Calculated properties

Al$_{2}$SeS, two-dimensional (2D) nanosheet, ε$_{biax}$ = +2% in plane; HSE06@PBE; theoretical bandgap 2.74 eV